Task: estimate the MACE-MPA-0 (machine-learned potential) result for a sheet of HfTaS2TeSe.
Answer: mixing enthalpy ΔH_mix with respect to HfTaS2Se2 and HfTaS2Te2 in the same 2D structure 0.871 meV/atom